Formula & Space group & Case & Method & Result \\
\hline
Ba2NdCu2NbO8 & P4/mmm, no. 123 & - & r2SCAN+U & mean atoms-in-molecules (AIM) charge on Ba 1.59 e; mean atoms-in-molecules (AIM) charge on Nd 2.20 e; mean atoms-in-molecules (AIM) charge on Cu 1.10 e; mean atoms-in-molecules (AIM) charge on Nb 2.86 e; mean atoms-in-molecules (AIM) charge on O -1.30 e \\
Rh9Ir2Pd & P4/mmm, no. 123 & 193Ir Mössbauer spectrum & r2SCAN & δ(Ir) relative to metallic Ir 0.74 mm/s \\
Hf6WSb2 & P-62m, no. 189 & 121Sb Mössbauer spectrum & r2SCAN & isomer shift at Sb nuclei (InSb standard) 2.34 mm/s; electric quadrupole interaction parameter eQV_zz for antimony 0.42 mm/s; electric field gradient Vzz at Sb -0.96 ×10²¹ V/m²; (Vxx − Vyy)/Vzz at the Sb site 0.00 \\
FePtSb4 & P2/m & - & r2SCAN & volume 22.3 Å3/atom \\
SrP5 & Pnma & - & r2SCAN & real dielectric function ε1(633 nm) 10; dielectric loss factor ε″ at 633 nm wavelength 11 \\
NdZn11 & I4_1/amd, no. 141 & - & r2SCAN & imaginary part of the interband dielectric function at 0.5 eV 64; imaginary part of the interband dielectric function at 0.75 eV 54; imaginary part of the interband dielectric function at 1 eV 40; imaginary part of the interband dielectric function at 1.25 eV 36; imaginary part of the interband dielectric function at 1.5 eV 42; imaginary part of the interband dielectric function at 2 eV 46 \\
CaGa2Al6 & P4/mmm, no. 123 & - & r2SCAN & 11 component of the elastic stiffness tensor in Voigt notation 126 GPa; 12 component of the elastic stiffness tensor in Voigt notation 56.0 GPa; 13 component of the elastic stiffness tensor in Voigt notation 38.0 GPa; 33 component of the elastic stiffness tensor in Voigt notation 167 GPa; 44 component of the elastic stiffness tensor in Voigt notation 36.5 GPa; 66 component of the elastic stiffness tensor in Voigt notation 35.8 GPa \\
C2H5N4O3PZn & C2/c, no. 15 & - & r2SCAN+rVV10 & occupation n_3d per Zn atom 9.9; centre of gravity of the occupied Zn 3d states with respect to the top of the valence band -4.25 eV; occupation n_2p per C atom 2.0; centre of gravity of the occupied C 2p states with respect to the top of the valence band -5.60 eV; occupation n_3p per P atom 1.4; centre of gravity of the occupied P 3p states with respect to the top of the valence band -5.49 eV \\
RbKZn2Sb2 & P-3m1, no. 164 & - & r2SCAN+rVV10 & magnitude of the K quadrupole coupling constant 0.924 MHz; highest NQR transition frequency for K 0.462 MHz; electric field gradient Vzz at Zn 11.2 ×10²¹ V/m²; (Vxx − Vyy)/Vzz at the Zn site 0.00; magnitude of the Zn quadrupole coupling constant 33.2 MHz; highest NQR transition frequency for Zn 9.95 MHz \\
SbPS4 & P21/m & - & r2SCAN+rVV10 & formation energy per atom -0.24 eV/atom \\
Mn2Pt6B & Fm-3m & - & r2SCAN & shear modulus 57.7 GPa; Young's modulus 159 GPa; Poisson's coefficient ν 0.38; theoretical density 16.4 g/cm³; modulus of hydrostatic compression 217 GPa; universal anisotropy 0.00 \\
Ni8In & I4/mmm, no. 139 & - & r2SCAN & 11 component of the elastic stiffness tensor in Voigt notation 323 GPa; 12 component of the elastic stiffness tensor in Voigt notation 96.1 GPa; 13 component of the elastic stiffness tensor in Voigt notation 157 GPa; 33 component of the elastic stiffness tensor in Voigt notation 266 GPa; 44 component of the elastic stiffness tensor in Voigt notation 119 GPa; 66 component of the elastic stiffness tensor in Voigt notation 49.7 GPa \\
V4AuGeC2 & P-6m2, no. 187 & - & r2SCAN & partial DOS of V 3d states at EF per eV and V atom 1.01; partial DOS of Au 5d states at EF per eV and Au atom 0.27; partial DOS of Ge 4s states at EF per eV and Ge atom 0.057; partial DOS of Ge 4p states at EF per eV and Ge atom 0.29; partial DOS of C 2p states at EF per eV and C atom 0.086 \\
Hf3Pt5 & P4/mmm, no. 123 & - & r2SCAN & formation energy per atom -1.17 eV/atom \\
Eu2Cu(SO4)2(OH)4 & P2_1/c, no. 14 & - & r2SCAN+U & E_VBM − E_VBM(opposite spin) 0.86 eV; onset of opposite-spin states above the bottom of the conduction band 2.05 eV \\
La5Pb3C & P63/mcm & - & r2SCAN & partial DOS of La 5d states at EF per eV and La atom 0.73; partial DOS of La 4f states at EF per eV and La atom 0.080; partial DOS of Pb 6s states at EF per eV and Pb atom 0.008; partial DOS of Pb 6p states at EF per eV and Pb atom 0.68; partial DOS of C 2p states at EF per eV and C atom 0.27 \\
SrCdBiH & P4/nmm & - & r2SCAN & conduction-band density-of-states effective mass 0.30 m0; CB effective density of states at 300 K 4.2e+18 cm^-3; ΔE to next CB 0.00 eV; effective hole mass 0.60 m0; density of states effective mass of holes 1.9 m0; effective valence band density of states (300 K) 6.5e+19 cm^-3 \\
NbSn3 & Imm2, no. 44 & 119Sn Mössbauer spectrum & r2SCAN & site-averaged isomer shift δIS (CaSnO3 or SnO2 reference) 2.24 mm/s \\
Cu4Ga3AlSe8 & P1, no. 1 & - & r2SCAN & 11 component of the elastic stiffness tensor in Voigt notation 96.8 GPa; 12 component of the elastic stiffness tensor in Voigt notation 57.1 GPa; 13 component of the elastic stiffness tensor in Voigt notation 56.3 GPa; 22 component of the elastic stiffness tensor in Voigt notation 113 GPa; 23 component of the elastic stiffness tensor in Voigt notation 41.7 GPa; 33 component of the elastic stiffness tensor in Voigt notation 113 GPa \\
PtS2 & R-3m & - & r2SCAN + spin-orbit coupling & SOC-induced valence-band spin splitting 0.00 meV; α (VB spin splitting) 0.00 eV Å; spin splitting of the conduction band 0.00 meV; SOC-induced spin-splitting parameter α (conduction band) 0.00 eV Å \\
Cs2Na2ZrTe4 & C222 & - & r2SCAN+rVV10 & occupation n_5p per Cs atom 6.0; centre of gravity of the occupied Cs 5p states with respect to the top of the valence band -8.59 eV; occupation n_4d per Zr atom 2.9; occupation n_5s per Te atom 1.8; centre of gravity of the occupied Te 5s states with respect to the top of the valence band -9.93 eV; occupation n_5p per Te atom 4.9 \\
LiNi6Si6 & P6/mmm & - & r2SCAN & resistivity–mean free path product along the worst axis 41.8 ×10⁻¹⁶ Ω m² \\
MoCo2Zn2 & Cmmm, no. 65 & - & r2SCAN & mean atoms-in-molecules (AIM) charge on Mo 0.43 e; mean atoms-in-molecules (AIM) charge on Co -0.27 e; mean atoms-in-molecules (AIM) charge on Zn 0.06 e \\
C11H11F3N2O4S & P-1 & - & r2SCAN+rVV10 & effective electron mass at 8° to the c direction 12 m0; electron mass 5° off the a-axis 33 m0 \\